Calculated properties

| formula | space group | system | functional | remark | result |
|---|---|---|---|---|---|
| hydroxylated (0001) surface of wurtzite ZnO with 5.6 bridging OH groups per nm² | - | Sn atom (in C5H15N2Sn; bonded to 2 N and C, and to 2 O of the surface) of the adsorbed product of the step O-H* + SnMe(NMe2)3 → O-SnMe(NMe2)2* + HNMe2, coverage 0.92 per nm² | HSE06 ΔSCF on r2SCAN+rVV10 geometries | its lab check passed, but had no case like this; the slab has an unscreened polarization field; the slab's own field lowers the top's lines by roughly 0.2 eV against the substrate's; its calibration, in a metal, may not carry over; the product may have lower forms | Sn 3d5/2 binding energy (referenced to the vacuum level of the adsorbate-free surface, calibrated to one measured line) 489.24 eV |
| aqueous conversion of [Hf(HPO4)(OH)(H2O)4]⁺ (pentagonal bipyramidal, singlet, ligand bound by 2 phosphoryl O, protonated at phosphoryl O) to [Hf(H2PO4)(OH)2(H2O)4]⁺ (pentagonal bipyramidal, singlet, ligand bound by 1 phosphoryl O, protonated at phosphoryl O ×2) | - | balanced by liquid water; ligand, in any protonation state: phosphate | ωB97M-V/SMD//B3LYP-D4 with no outer waters | not checked against measurements | ΔG° at 25 °C 14.6 kJ mol⁻¹ |
| thermal (plasma-free) ALD of W on W(110), WCl<sub>6</sub> + Al(CH<sub>3</sub>)<sub>3</sub> chemistry | - | doses: 10 Pa for 2 s then 100 Pa for 10 s, with 5 s purges | a mean-field microkinetic model on optB88-vdW//rev-vdW-DF2 (worse than guessing on published processes) | this model missed its lab check; saturation is unsure, as dense layers rebuild the surface; no growth of W, with solid C favoured; that may be false, as this functional puts deposition too far uphill | net GPC (W, 100 °C) 0.00 atoms/nm²; net GPC (W, 200 °C) 0.00 atoms/nm²; net GPC (W, 300 °C) 0.00 atoms/nm²; net GPC (W, 400 °C) 0.00 atoms/nm² |
| ligand-transfer intermediate in the gas-phase reaction ScBr<sub>3</sub> + SiH<sub>2</sub>Cl<sub>2</sub> → ScHBr<sub>2</sub> + SiHBrCl<sub>2</sub> | - | singlet, with both the old and the new bonds | ωB97X-D3(BJ) | - | scandium–bromine distance for the bond that the reaction cleaves 2.65 Å; Mayer bond order (MBO) of the Sc–Br bond cleaved during the reaction 0.54; silicon–hydrogen distance for the bond that the reaction cleaves 1.56 Å; Mayer bond order (MBO) of the Si–H bond cleaved during the reaction 0.65; Sc–H distance (bond formed in the reaction) 1.99 Å; Mayer bond order of the Sc–H bond formed in the reaction 0.26 |
| RuO<sub>4</sub>* dissociation to RuO<sub>3</sub>* + O* on CO/Ru(10-15) with 8.9 CO species/nm² | - | 1.35 nm² cell | rev-vdW-DF2 | the barrier may be too high, as the path starts above the reactants' lowest state; the layer rearranges into a higher form than its reference, and a lower one may exist; the search may have missed a lower arrangement of the layer; the saddle is mainly another motion than the bond's breaking | breaking Ru-O bond distance at the TS 2.06 Å; TS imaginary mode frequency with a frozen slab (absolute value) 63 cm-1; Q<sub>ads</sub>^TS (Bader, net) -2.07 e; zero-point energy contribution to the forward activation barrier -0.01 eV |
| cation-codoped polar orthorhombic ZrO<sub>2</sub> containing Ba (6.25% of cation sites) and Ta (12.5% of cation sites) | - | stress-free, one quasi-random Zr26Ta4Ba2O64 cell, single domain, axis 1 the long one and 3 along the polarization as counted from fluorite | r2SCAN+rVV10 | not checked against measurements | C<sub>11</sub> 308 GPa; C<sub>22</sub> 331 GPa; C<sub>33</sub> 321 GPa; C<sub>23</sub> 112 GPa; C<sub>13</sub> 92 GPa; C<sub>12</sub> 121 GPa |
| Ni occupying Mo sites at the coincidence-lattice interface of tetragonal MoSi<sub>2</sub>(110) against Ti-terminated TiN(111) | - | substituting on the most compressed Mo site, one solute atom per 0.71 nm², matched at 4:9 surface cells, rotated by 0.1°, TiN strained by 0.9% and 0.6% | r2SCAN meta-GGA | not checked against measurements; an idealized interface, with no sites tried inside the TiN | impurity segregation energy with respect to a substitutional lattice site in bulk MoSi<sub>2</sub> (negative if bound) -0.07 eV |
| (100) surface of molybdenum, initially bare, with 15.2 sulfur atoms added per square nanometer | - | recoil ejection of S from the surface, kick along the outward normal to the S atom, which has 3 S-Mo bonds to the surface and is outermost, 0.79 nm² cell at 0 K, one trajectory after a recoil of 6.365 eV | r2SCAN molecular dynamics | - | maximum restoring force on the S atom 4.19 eV/Å; upward displacement of the S atom at maximum force 0.70 Å; angle between the flight direction and the surface normal as the S comes clear 29 deg; E<sub>kin</sub>,∥(S) on clearing the surface 0.10 eV; slab kinetic energy as the S atom clears the surface 0.16 eV; largest substrate-atom displacement u<sub>max</sub> at the instant the emitted S gets clear 0.16 Å |
| orthorhombic Ni1 Si1 | Pnma | MnP-type structure, axes b < a < c, in uniaxial strain normal to (001), lateral lattice held | r2SCAN meta-GGA | the structure may change to another form before the highest stress; past the first instability in r2SCAN | normal stress σ along the in-plane [100] direction at the highest point of the stress-strain curve (σ > 0 in tension) 22.9 GPa; tension-positive in-plane direct stress at right angles to [100] at the highest stress reached 18.7 GPa; shortest Ni–Ni bond length at peak stress among bonds present in the unstrained crystal 2.56 Å; d<sub>max</sub>(Ni–Ni) at peak stress over the neighbour pairs of the undeformed lattice 3.93 Å; shortest Si–Si bond length at peak stress among bonds present in the unstrained crystal 3.45 Å; d<sub>max</sub>(Si–Si) at peak stress over the neighbour pairs of the undeformed lattice 3.45 Å |
| amorphous In-Zn mixed oxide with a molar In-to-Zn ratio of 1:2 | - | O atom (bonded to 1 In and 3 Zn; 3.23 Å from the defect) at an O vacancy holding one H (charge -1; as H on metal; the missing O was bonded to 4 Zn; nearest metals Zn at 1.7 Å, Zn at 1.7 Å, Zn at 1.9 Å, Zn at 2.3 Å and Zn at 3.2 Å) | LAK on r2SCAN geometries | such values missed their lab check; a learned potential made the glass; it may ionize in a larger cell; metals trap two of the electrons, and in HSE06 such forms are almost never as stable as charge +1 | ¹⁷O quadrupole coupling constant (C_Q) 3.32 MHz |
| α-cristobalite SiO2(101) with 4.9 single silanols per nm² | - | reaction O-Mn(C5H5)* + H2O + H2O → O-Mn(OH)* + CpH + H2O (co-reactant's ligand exchange; following O-H* + MnCp2 → O-Mn(C5H5)* + CpH; the grafted Mn is bonded to one O and one OH of the surface), 1.63 nm² cell | transition-state theory on rev-vdW-DF2//r2SCAN+rVV10 | r2SCAN+rVV10 missed its lab check on barriers; a higher saddle may lie on the way; a second program differs on some of this step's energies; the products lie above the transition state; the reference surface isn't in its lowest form; the reference surface relaxed to a lower form | log k (base 10, s⁻¹) referenced to the adsorbed state, T = 100 °C -0.5; log k (base 10, s⁻¹) referenced to the adsorbed state, T = 200 °C 2.3; log k (base 10, s⁻¹) referenced to the adsorbed state, T = 300 °C 4.0; log k (base 10, s⁻¹) referenced to the adsorbed state, T = 400 °C 5.3 |
| single interstitial Ti atom in a-AlN | - | charge 0, mean over cells' lowest sites | r2SCAN meta-GGA | not checked against measurements; a learned potential made the glass | E<sub>sol</sub> (ref. bulk Ti) 0.93 eV; formation energy with μ_Ti set to the energy of an isolated Ti atom -3.72 eV |
| beta-Ga<sub>2</sub>O<sub>3</sub> | C2/m | Ti<sub>Ga</sub>-O<sub>i</sub> pair, charge 0, spin 1/2, on the Ga site with 6 O at a mean 2.00 Å, about C1 symmetry | PBEsol on HSE06 geometries | this charge is never the stable one | combined contribution of all gallium atoms to the net spin magnetisation -0.01 electrons; combined contribution of all oxygen atoms to the net spin magnetisation 1.02 electrons; combined contribution of all titanium atoms to the net spin magnetisation -0.01 electrons |
| ZnF<sub>2</sub> (110) | - | ligand transfer F* + SiCl(CH3)3 → Cl* + SiF(CH3)3, which hands Cl to a top Zn atom (originally bonded to 5 F), 1.65 nm² cell | ωB97M-V//r2SCAN+rVV10 | r2SCAN+rVV10 missed its lab check on barriers; a more strongly bound state lies off this path | overall activation energy with desorption included, taken as the largest climb from any state to a later one 0.89 eV |
| gas-phase dissociative electron attachment e⁻ + SeMe(NiPr2) → Se(NiPr2)⁻ + CH3 | - | - | r2SCAN-D4//ωB97X-D3(BJ) | not checked against measurements | thermochemical threshold E<sub>th</sub>(0 K) 0.66 eV |
| wurtzite GaN | P6<sub>3</sub>mc | B<sub>Ga</sub>-V<sub>Ga</sub> pair, charge 0, C1 symmetry, local vibrational mode: the 2nd highest of 6 | r2SCAN meta-GGA | the ground state's spin is unsure; may lie within the host's longitudinal optical band | harmonic vibrational frequency shift on substituting ¹⁰B for the defect's ¹¹B 14.6 cm-1 |